According to r2SCAN+rVV10, the band of the rock of CH3 bonded to N (the higher in wavenumber of 2 such; 3 modes per cell) at the reacting site after the step Hf-O-H* + Zr(NMe2)4 → Hf-O-Zr(NMe2)3* + HNMe2 (earlier: HfCl4 binds at O-H and loses Cl as HCl, then H2O replaces the grafted group's Cl with OH, releasing HCl (three times)) on α-cristobalite SiO2(101) with 4.9 single silanols per nm² (1.6 nm² cell) (remark: not checked against measurements; the product may have lower forms) has an IR band intensity per simulation cell (electric field along the surface normal) of 30 km/mol.